First-principles data

reaction Ir(hfac)(CO)2* → Ir(hfac)(CO)* + CO* on Ir(211) precovered with 5.5 CH3 per nm², 1.82 nm² cell, hfac: hexafluoroacetylacetonate by harmonic transition-state theory on rev-vdW-DF2 (remark: this method missed its lab check on clean surfaces' barriers; the saddle has no imaginary mode on a rigid slab; may be too fast, as any rise to the separated fragments isn't counted) → 200 °C forward rate constant, log10(k/s⁻¹) 12.5, 300 °C forward rate constant, log10(k/s⁻¹) 12.5, 400 °C forward rate constant, log10(k/s⁻¹) 12.5, log10 of the reactive sticking coefficient at 300 °C, neglecting site blocking by the layer 0.0
Si2CN4 in Aea2, Er on C's site by DD-RSH-CAM (remark: the carriers may be the host's own; a charge may not be stable; this method missed its lab check; 4f levels left out) → (−2/−1) double acceptor level above the valence band 5.34 eV, (−2/−1) double acceptor level below the conduction band 2.12 eV
amorphous In-Ga-Zn-O (In:Ga:Zn = 3:1:1), O atom (bonded to 2 In, 1 Ga and 1 Zn; 3.07 Å from the defect) at an O vacancy (charge +2; the missing O was bonded to 3 In and 1 Zn; nearest metals In at 2.5 Å, In at 2.6 Å, Zn at 2.7 Å, In at 2.9 Å and In at 3.4 Å) by HSE06 on r2SCAN geometries (remark: such values missed their lab check; a learned potential made the glass) → electric quadrupole coupling constant C_Q of the O-17 nucleus 2.32 MHz
hexagonal lanthanum oxide, pair made of an interstitial hydrogen atom and a substitutional yttrium impurity at the lanthanum site, charge -1, Cs symmetry, local vibrational mode: the 2nd highest of 4 by HSE06 at r2SCAN's lattice → ω_harm (70-site cell, 1 k-point) 982 1/cm
wurtzite ZnS with 33.3% Cd on the cation sublattice, stress-free, one quasi-random Zn32Cd16S48 cell by r2SCAN+rVV10 → mean Bader net atomic charge on zinc 0.97 e, mean Bader net atomic charge on cadmium 0.93 e, mean Bader net atomic charge on sulfur -0.96 e
gaseous FeC8H28N2Si4, the monomer of Fe2(C4H14NSi2)4 (C4H14NSi2 has SMILES C[SiH](C)[N-][SiH](C)C), from the crystal with space group P-1, 1 formula unit per primitive cell by rev-vdW-DF2 (remark: the crystal's bond lengths may be wrong, to judge by measurements) → lowest harmonic vibrational frequency 11 1/cm
unsupported 6-cation-layer HfO2 (110) slab cleaved from the tetragonal P42/nmc phase, indexed on a 3.6 × 3.6 × 5.2 Å cell, with 1 × (O replaced by NH) on each face per 26 Å² cell by r2SCAN+rVV10 (remark: not checked against measurements; the film left that phase as it relaxed, and what it became depends on the search) → (d_1,2 − d_bulk)/d_bulk for cation planes numbered from the surface (mean over both sides of the slab) 4.2 %, (d_2,3 − d_bulk)/d_bulk for cation planes numbered from the surface (mean over both sides of the slab) 4.7 %, (d_3,4 − d_bulk)/d_bulk for cation planes numbered from the surface (mean over both sides of the slab) 4.4 %
a 6-layer stack of WS2 in AbA BcB AbA CaC AbA BcB stacking, sites lettered from the bottom, anions in capitals by LDA (remark: not checked against measurements; the LDA lacks long-range dispersion) → binding energy per pair of adjacent layers 12.09 meV/Å^2
OH-functionalized amorphous SiO2 (4.1 groups/nm²), reaction (O)2SiHCl* + H2O → (O)2SiH(OH)* + HCl (co-reactant's ligand exchange; following O-H* + SiHCl3 → O-SiHCl2* + HCl and then O-H* + O-SiHCl2* → (O)2SiHCl* + HCl; the grafted Si is bonded to two O of the surface), 1.45 nm² cell by transition-state theory on HSE06-D3(BJ)//r2SCAN+rVV10 with a ωB97M-V cluster correction (remark: r2SCAN+rVV10 missed its lab check on barriers; one patch of a glass that a learned potential made; the saddle may be that of another motion) → log_10 k(300 °C) for barrier crossing by the adsorbed reactant (k in s⁻¹) 3.1, log_10 k(400 °C) for barrier crossing by the adsorbed reactant (k in s⁻¹) 4.1
wurtzite zinc oxide in P6_3mc, substitutional platinum impurity at the zinc site, charge -1, spin 1/2, about Cs symmetry, nucleus: Pt with 3 O at 2.04 to 2.29 Å and 2 Zn at 2.67 to 2.68 Å, part of the defect and with the most spin by r2SCAN on HSE06 geometries (remark: transition-metal guests' couplings missed their lab check; much of the isotropic part may be the PAW potential's error; the orbital term is left out, and may be large; in a test radical the isotropic part was over 25% off the all-electron value) → ¹⁹⁵Pt isotropic hyperfine constant 3842 MHz
H-terminated Ge(100)-(2×1), one H per dimer atom, after substituting F for 4.7 H per nm², removal of one surface atom as GeF4(g), 1.28 nm² cell by r2SCAN+rVV10 (remark: not checked against measurements; an upper bound) → minimum removal energy over the sites sampled, any ligands coming from the surface 3.87 eV
Ru(0001), with a quarter layer of O in hcp hollows (2×2), surface Ru atom (bonded to O and 9 Ru, and to S of the adsorbate; 1.1 Å below the adsorbate-free surface's top heavy atom; one of 2 alike) beside intact adsorbed SO2, coverage 0.99 per nm² by r2SCAN on r2SCAN+rVV10 geometries → ground-state Bader charge of Ru 0.26 e, Bader charge on core-ionised Ru, counting the hole's positive charge -0.06 e
amorphous ternary oxide containing gallium and zinc in a mole ratio of 2 to 1, Zn atom (bonded to 4 O; 2.21 Å from the defect) at an O vacancy (charge +2; the missing O was bonded to 2 Ga and 2 Zn; nearest metals Ga at 2.1 Å, Zn at 2.2 Å, Ga at 2.4 Å, Ga at 3.5 Å and Zn at 3.5 Å) by LAK on r2SCAN geometries (remark: such values missed their lab check; a learned potential made the glass; includes a lasting rearrangement of the glass) → ⁶⁷Zn quadrupolar coupling constant C_Q 30.2 MHz
cleavage of the Ge–Ge bond in the Ge cluster model Ge(GeH3)(OH)2-GeH3 by aqueous OH⁻, 4 further explicit waters, etchant at 1 mol/L, associative path by ωB97M-V/SMD//B3LYP-D4 (remark: this method missed its lab check) → relative Gibbs energy of the pre-reactive complex (25 °C, separated reactants as zero) 5.5 kJ/mol, free energy of TS1 (Ge–O formation with H transfer) relative to the isolated reactants at 25 °C 30.2 kJ/mol, G(first intermediate, adduct) − G(separated reactants) at 25 °C 25.5 kJ/mol, G(TS2) − G(separated reactants) for the Ge–Ge bond-breaking step at 25 °C 54.3 kJ/mol, G(INT2) − G(separated reactants) at 25 °C (bond broken, new group on the center) 44.1 kJ/mol, relative Gibbs energy of the third transition state (hydrogen transfer, 25 °C, separated reactants = 0) 68.2 kJ/mol
zinc blende gallium arsenide in F-43m, pair made of a substitutional boron impurity at the gallium site and an arsenic-on-gallium antisite, charge +1, Cs symmetry, local vibrational mode: the 3rd highest of 3 by RPBE at r2SCAN's lattice → ω_harm (64-site cell, 1 k-point) 514 1/cm
amorphous ternary oxide containing gallium and zinc in a mole ratio of 1 to 5, Zn atom (bonded to 4 O; 3.22 Å from the defect) at an O vacancy holding one H (charge -1; as H on metal; the missing O was bonded to 4 Zn; nearest metals Zn at 1.6 Å, Zn at 1.8 Å, Zn at 1.8 Å, Zn at 2.5 Å and Zn at 3.4 Å) by HSE06 on r2SCAN geometries (remark: such values missed their lab check; a learned potential made the glass; metals trap two of the electrons, and in HSE06 such forms are almost never as stable as charge +1) → ⁶⁷Zn quadrupolar coupling constant C_Q -19.7 MHz
rock-salt AlN co-doped with 12.5 at.% Be and 12.5 at.% Ti (cation basis), stress-free, one quasi-random Al36Be6Ti6N48 cell by GGA-PBEsol (remark: not checked against measurements) → cell length a 4.057 Å
bixbyite indium oxide, pair made of a native oxygen interstitial and an interstitial hydrogen atom, net spin 0 μB at charge +1 and 1 μB at charge 0, in a metastable form at charge +1 by HSE (remark: a lower electronic state was found; one charge is never the lowest (negative U); one vibration describes it poorly; such values missed their lab check) → Huang–Rhys factor in charge state +1, starting from the geometry of charge state 0 58, effective phonon frequency ħΩ for charge state +1 in the +1/0 configuration coordinate diagram 42 meV, effective phonon frequency ħΩ for charge state 0 in the +1/0 configuration coordinate diagram 31 meV
niobium disilicide in P6_222, substitutional magnesium impurity at the niobium site by RPBE on r2SCAN geometries (remark: not checked against measurements) → Mg impurity formation energy, referenced to bulk Mg and bulk Nb 2.78 eV
3C-silicon carbide in F-43m, substitutional platinum impurity at the silicon site, in its lowest form at each charge by HSE (remark: the spin is unsure; not checked against measurements) → ε(0/-1) − E_VBM at ΔV/V = -1.5% (hydrostatic) 1.779 eV, ε(0/-1) − E_VBM at ΔV/V = +1.5% (hydrostatic) 1.740 eV, charge transition level ε(0/-1) relative to the VBM at -2% biaxial strain in the (001) plane, most favorable defect orientation 1.782 eV, charge transition level ε(0/-1) relative to the VBM at +2% biaxial strain in the (001) plane, most favorable defect orientation 1.716 eV, thermodynamic transition level (0/-1) relative to the valence band maximum, uniaxial stress along [110] giving -1% strain, energetically preferred orientation 1.728 eV, thermodynamic transition level (0/-1) relative to the valence band maximum, uniaxial stress along [110] giving +1% strain, energetically preferred orientation 1.749 eV
aluminum in Fm-3m, He bound to a monovacancy by PBEsol on rescaled r2SCAN geometries (remark: not checked against measurements) → log10 of the vacancy concentration per host atom required to trap 50% of the He at 100 °C -32.6, log10 of the vacancy concentration per host atom required to trap 50% of the He at 400 °C -18.1, log10 of the vacancy concentration per host atom required to trap 50% of the He at 800 °C -11.2
wurtzite ZnO(0001) sandwiched between short-circuited Co(0001) electrodes, 8 cation planes thick, hcp Co strained to fit the film, abrupt single-domain model, at the interface that the polarization points toward by r2SCAN+rVV10 (remark: not checked against measurements; an electrode reconstructed) → Zn(film)–Co(electrode) contacts per unit interface area 33.3 per nm², minimum distance between Zn in the film and Co in the electrode 2.50 Å, mean contact distance between the film's zinc and the electrode's cobalt atoms 2.73 Å
reaction of H3PO4 with SiF3–OSiH3 (model compound for SiO2) that cleaves the Si–O linkage in aqueous solution, 1 further explicit water, etchant at 1 mol/L, associative path by r2SCAN-D4/SMD//B3LYP-D4 (remark: this method missed its lab check) → overall free-energy barrier ΔG‡ (25 °C, largest climb from the reactants or any earlier minimum) 55.6 kJ/mol, log10 of the Eyring rate constant per bond (s⁻¹) at 25 °C and 1 M etchant 3.1
amorphous ternary oxide containing indium and zinc in a mole ratio of 1 to 1, O atom (neighbours Zn at 1.94 Å (which has 4 O), In at 2.13 Å (5 O), In at 2.24 Å (5 O), In at 2.24 Å (6 O)), defect-free, quenched sample 6 by HSE06 ΔSCF on r2SCAN geometries (remark: not checked against measurements; a learned potential made the glass) → O 1s core-level binding energy shift relative to the O average in the defect-free film 0.38 eV
wurtzite gallium nitride, pair made of a substitutional iron impurity at the gallium site and a substitutional arsenic impurity at the nitrogen site, charge 0, spin 5/2, about C3v symmetry, nucleus: As with 3 Ga at 2.27 Å and 1 Fe at 2.30 Å, part of the defect, 2.3 Å from the atom with the most spin by DD-PBE0 on HSE06 geometries → arsenic-75 quadrupolar coupling constant CQ 13.6 MHz, local spin population from Voronoi analysis 0.185 electrons
*CH3OH → *CH3O + *H on NiAl(100) (Al-terminated) by optB88-vdW//rev-vdW-DF2 (remark: the same calculation in rev-vdW-DF2 missed its lab check) → reaction barrier measured from the adsorbed reactant 0.22 eV, transition-state energy relative to the gas-phase reactant -0.84 eV
amorphous InGaZnO4 (a-InGaZnO4), In atom (neighbours O at 2.10, 2.10, 2.16, 2.17, 2.21 and 2.45 Å; nearest metal Ga at 3.06 Å; 5.3 Å from the defect) at an O vacancy with one H 4.1 Å away (charge 0; as H on metal; the missing O was bonded to 2 In, 1 Ga and 1 Zn; the metals nearest to the vacant site are In at 1.9 Å, In at 2.1 Å, Zn at 2.2 Å, Ga at 3.3 Å and Ga at 3.4 Å) by r²SCAN (remark: not checked against measurements; a learned potential made the glass; it may ionize in a larger cell; this method's Ga and In couplings were 30 to 70% too small in two measured radicals; the isotropic part lacks core polarization; this form is never the stable one in HSE06) → Fermi contact term for ¹¹⁵In 127 MHz, smallest-magnitude principal value of the ¹¹⁵In hyperfine tensor 125 MHz, ¹¹⁵In HFCC (intermediate-magnitude principal component) 125 MHz, ¹¹⁵In hyperfine coupling tensor principal component (largest in magnitude) 130 MHz
barium stannate in Pm-3m, cubic perovskite structure, in tension along [100], other stresses relaxed by r²SCAN (remark: past the first instability in r2SCAN) → tensile stress (true) at 22.5% extension 20.3 GPa, tensile stress (true) at 25% extension 20.2 GPa, tensile stress (true) at 27.5% extension 19.9 GPa, tensile stress (true) at 30% extension 19.5 GPa
amorphous ternary oxide containing indium and zinc in a mole ratio of 2 to 1, Zn atom (bonded to 4 O; 3.61 Å from the defect) at an O vacancy with one H 3.7 Å away (charge -1; as H on metal; the missing O was bonded to 1 In and 2 Zn; the metals nearest to the vacant site are Zn at 1.7 Å, In at 1.8 Å, Zn at 1.8 Å, Zn at 3.0 Å and In at 3.4 Å) by LAK on r2SCAN geometries (remark: such values missed their lab check; a learned potential made the glass; it may ionize in a larger cell; metals trap two of the electrons, and in HSE06 such forms are almost never as stable as charge +1) → ⁶⁷Zn quadrupolar coupling constant C_Q 14.1 MHz
fluorinated α-Al2O3(0001), with 15.3 F per nm², reaction Al(CF3COO)* + F* + CF3COOH(g) → Al(CF3COO)2* + HF(g) at a top Al atom (originally bonded to 3 O and 3 F), 1.37 nm² cell by rev-vdW-DF2//r2SCAN+rVV10 (remark: not checked against measurements; a state may be metastable) → ΔE_uptake of the ligand 1.01 eV
Zr–N bond cleavage in ZrF3-NH2 (a cluster model of an oxidized zirconium nitride surface) by OH⁻ in aqueous solution, 3 further explicit waters, etchant at 1 mol/L, hydrolysis by ωB97M-V/C-PCM//B3LYP-D4 (remark: this method missed its lab check; the change with temperature is unreliable; the metal has fewer neighbors than in many solids, so may react far more easily than its film; the metal may hold too few waters; ωB97M-V's barriers on metals are below measured ones) → log10 of the Eyring rate constant per bond (s⁻¹) at 80 °C and 1 M etchant 3.9
ditantalum nitride in P-3m1, suspended (10-10)-oriented film, 0.71 nm in thickness,, 8 atomic layers, both faces Ta-terminated and cut 0.89 Å above the next Ta layer by PBEsol on rescaled r2SCAN geometries (remark: functionals differ widely on its moments) → largest local magnetic moment on any atom 0.00 μB